DFT results

crystal & space group & system & method & remark & result \\
\hline
I4$_{1}$/a BaWO$_{4}$ (001)/P-43m Cu$_{3}$NbSe$_{4}$ (100) stack & - & - & r2SCAN+rVV10 with HSE06 band edges & - & valence offset (film less substrate) -3.01 eV; conduction offset (film less substrate) 1.06 eV \\
Fm-3m LiF (100)/Fm-3m HoN (100) & - & - & r2SCAN+rVV10 & - & work of separation 0.479 J/m²; shortest distance across 2.12 Å; interface dipole -0.844 eV \\
Fm-3m SrS (100)/P-3m1 BaMg$_{2}$Sb$_{2}$ (0001) stack & - & - & r2SCAN+rVV10 with HSE06 band edges & - & valence offset (film less substrate) -2.00 eV; conduction offset (film less substrate) 0.254 eV \\
P6$_{3}$/mmc Zr (0001)/Fm-3m Pt (111) & - & - & r2SCAN+rVV10 & - & work of separation 5.85 J/m²; shortest distance across 2.54 Å; contact potential -1.46 eV \\
Al$_{2}$Nb$_{4}$ZrC$_{3}$ & No. 166 & - & r²SCAN & - & shear modulus 130 GPa; Young's modulus 317 GPa \\
Pna2$_{1}$ MgGeN$_{2}$ (010)/Cmc2$_{1}$ Bi$_{2}$GeO$_{5}$ (100) & - & - & r2SCAN+rVV10 & - & work of separation 2.54 J/m²; shortest distance across 1.84 Å; interface dipole -0.920 eV \\
SnTi$_{3}$N & No. 221 & - & r²SCAN & - & formation energy -0.98 eV/atom \\
Fd-3m Ge (100) covered by Pm-3m BaMoO$_{3}$ (100), lattice match 3 & - & - & r2SCAN+rVV10 with HSE06 band edges & this method failed a lab check: a barrier's change between two metals on one substrate & electron barrier 0.732 eV; hole barrier -0.0610 eV \\
P-62m SrAs (10-10)/Amm2 BaTiO$_{3}$ (100) & - & - & r2SCAN+rVV10 & - & work of separation 1.55 J/m²; shortest distance across 2.30 Å; interface dipole -0.947 eV \\
Fm-3m Co$_{2}$FeAl (111)/P6$_{3}$/mmc BN (0001) & - & - & r2SCAN+rVV10 & - & shortest distance across 2.19 Å; interface dipole 1.01 eV \\
Im-3m Fe (110)/P3$_{1}$21 GaPO$_{4}$ (10-10) & - & - & r2SCAN+rVV10 & - & shortest distance across 2.02 Å; interface dipole 0.845 eV \\
P6$_{3}$mc BeO (10-10)/I4/mmm K$_{2}$HgO$_{2}$ (001) & - & - & r2SCAN+rVV10 & - & work of separation 0.301 J/m²; shortest distance across 2.91 Å; interface dipole 0.465 eV \\
WO3 & P4/nmm & - & r²SCAN & - & net magnetic moment 0.00 μB/atom \\
Pt/ZnSe (001) stack & - & - & r²SCAN & - & interface energy 0.757 J/m² \\
Fm-3m Li$_{2}$S (110)/I-42d ZnSiAs$_{2}$ (101) stack, lattice match 2 & - & - & r2SCAN+rVV10 with HSE06 band edges & - & valence offset (film less substrate) -1.70 eV; conduction offset (film less substrate) 0.928 eV \\
CoHf$_{6}$GeSb & No. 174 & partner: Mg(0001) & r2SCAN+rVV10 & - & work of adhesion to Mg(0001) by r2SCAN+rVV10 2.28 J/m²; wetting ratio with Mg(0001) by r2SCAN+rVV10 1.61 \\